DFT results

At the DFT (r2SCAN) level, Cu₂NiCo (space group P4/mmm, #123) shows a density of 9.032 g/cm³, a mean distance to the nearest neighbour of 2.451 Å, a mean distance from Ni to its 12 nearest neighbours of 2.518 Å and a mean distance from Cu to its 12 nearest neighbours of 2.518 Å.